Computed values

At the DFT-r2SCAN level, an O atom (bonded to 4 In; 3.96 Å from the defect) at an O vacancy holding one H (charge -1; as H on metal; the missing O was bonded to 2 In, 1 Ga and 1 Zn; nearest metals Ga at 2.1 Å, In at 2.1 Å, Zn at 2.4 Å, In at 2.5 Å and In at 3.6 Å) in a-In–Ga–Zn–O with cation ratio In:Ga:Zn = 3:2:1 (remark: such values missed their lab check; a learned potential made the glass; metals trap two of the electrons, and in HSE06 such forms are almost never as stable as charge +1; includes a lasting rearrangement of the glass) shows a quadrupole coupling C_Q of ¹⁷O of -2.13 MHz and a field-gradient asymmetry η of 0.73. According to DFT-r2SCAN, an O atom (bonded to 3 In and 1 Zn at 1.95 to 2.45 Å) in a-InGaZnO₄ (cooling rate 3 K/ps) (defect-free, quenched sample 2) (remark: such values missed their lab check; a learned potential made the glass) has a quadrupole coupling C_Q of ¹⁷O of -2.74 MHz and a field-gradient asymmetry η of 0.38. According to DFT-r2SCAN, an O atom (bonded to 1 Ga and 2 Zn at 1.83 to 1.92 Å) in a-In–Ga–Zn–O with cation ratio In:Ga:Zn = 1:3:6 (defect-free, quenched sample 4) (remark: such values missed their lab check; a learned potential made the glass) has a quadrupole coupling C_Q of ¹⁷O of -4.46 MHz and a field-gradient asymmetry η of 0.55. At the HSE06 on r²SCAN geometries level, an O atom (bonded to 2 In and 1 Ga; 3.80 Å from the defect) at interstitial H (charge +1; as a hydroxyl; nearest metals Ga at 2.4 Å, In at 2.7 Å, In at 2.7 Å, Ga at 2.9 Å and Ga at 3.1 Å) in amorphous In-Ga-Zn oxide (In:Ga:Zn = 4:1:1) (remark: such values missed their lab check; a learned potential made the glass) shows a quadrupole coupling C_Q of ¹⁷O of 5.34 MHz. At the LAK on r²SCAN geometries level, an O atom (bonded to 1 In and 2 Ga; 2.60 Å from the defect) at an O vacancy holding one H (charge -1; as H on metal; the missing O was bonded to 1 In, 1 Ga and 2 Zn; nearest metals Zn at 1.6 Å, In at 2.0 Å, In at 2.2 Å, Zn at 2.3 Å and Ga at 3.0 Å) in amorphous In-Ga-Zn oxide (In:Ga:Zn = 4:2:3) (remark: such values missed their lab check; a learned potential made the glass; it may ionize in a larger cell; metals trap two of the electrons, and in HSE06 such forms are almost never as stable as charge +1) shows a quadrupole coupling C_Q of ¹⁷O of 4.77 MHz. At the DFT-r2SCAN level, an O atom (bonded to 1 In, 1 Ga and 1 Zn; 2.70 Å from the defect) at an O vacancy holding two H (charge +2; as one H on metal and a hydroxyl; the missing O was bonded to 1 Ga and 3 Zn; nearest metals Ga at 1.7 Å, Zn at 2.1 Å, Zn at 2.2 Å, Zn at 2.7 Å and Ga at 3.0 Å) in a-In–Ga–Zn–O with cation ratio In:Ga:Zn = 1:3:2 (remark: such values missed their lab check; a learned potential made the glass; includes a lasting rearrangement of the glass) shows a quadrupole coupling C_Q of ¹⁷O of 4.35 MHz and a field-gradient asymmetry η of 0.52. According to r²SCAN with semicore states, an O atom (bonded to 3 Ga at 1.81 to 1.90 Å) in Ga-Zn-O in the amorphous phase (Ga:Zn at. ratio 5:1) (defect-free, quenched sample 1) (remark: such values missed their lab check; a learned potential made the glass) has a quadrupole coupling C_Q of ¹⁷O of 5.57 MHz. At the DFT-r2SCAN level, an O atom (bonded to 3 In and 1 Ga; 3.76 Å from the defect) at an O vacancy holding two H (charge 0; as two H on metals; the missing O was bonded to 3 In and 1 Zn; nearest metals In at 2.1 Å, In at 2.2 Å, Zn at 2.3 Å, In at 3.1 Å and In at 3.2 Å) in amorphous In-Ga-Zn oxide (In:Ga:Zn = 10:1:1) (remark: such values missed their lab check; a learned potential made the glass) shows a quadrupole coupling C_Q of ¹⁷O of -3.21 MHz and a field-gradient asymmetry η of 0.55.